* trigonal Al2 Ge2 O8 Pb1 in P-3, trigonal: r2SCAN+rVV10 net magnetic moment 0.00 μB per atom
* orthorhombic V5B6 (vanadium boride) in Cmmm, orthorhombic: DFT (PBEsol) net magnetic moment 0.00 μB per atom
* cubic F48 Mo1 S7 in Im-3m, cubic: rev-vdW-DF2 net magnetic moment 0.00 μB per atom
* triclinic Sr15CaIn16O40 (strontium calcium indium oxide) in P1, triclinic: r2SCANh net magnetic moment 0.00 μB per atom
* cubic Zr2Co21B6 (zirconium cobalt boride) in Fm-3m, cubic: DFT (r2SCAN) net magnetic moment 0.95 μB per atom
* monoclinic Mg4Mo2O9 (magnesium molybdenum oxide) in C2/c, monoclinic: r2SCAN+U net magnetic moment 0.13 μB per atom
* Yb5Si3 in I4/mcm: DFT (r2SCAN) (remark: the magnetic order is undecided) net magnetic moment 0.06 μB per atom
* YSc3O6 in Ia-3: DFT (PBEsol) net magnetic moment 0.00 μB per atom
* MnAl31O48 in P1: DFT (r2SCAN) (remark: the magnetic order is undecided) net magnetic moment 0.05 μB per atom
* tetragonal Cd16 Hg8 Mg7 Se32 Sr1 in P-42m, tetragonal: HSEsol net magnetic moment 0.00 μB per atom
* SrGaP in Pnma: hybrid DFT (HSE06) net magnetic moment 0.00 μB per atom
* hexagonal ScZr2N (scandium zirconium nitride) in P63/mmc, hexagonal: DFT (PBEsol) (remark: the magnetic order is undecided) net magnetic moment 0.08 μB per atom
* orthorhombic In3 O7 Sb1 in Cmcm, orthorhombic: hybrid DFT (HSE06) net magnetic moment 0.00 μB per atom
* orthorhombic HfSnO3 (hafnium tin oxide) in Amm2, orthorhombic: r2SCAN+rVV10 net magnetic moment 0.00 μB per atom
* hexagonal Sc5Te3 (scandium telluride) in P63/mcm, hexagonal: r2SCAN+rVV10 net magnetic moment 0.00 μB per atom
* BiWSbO6 in C2: DFT (r2SCAN) net magnetic moment 0.00 μB per atom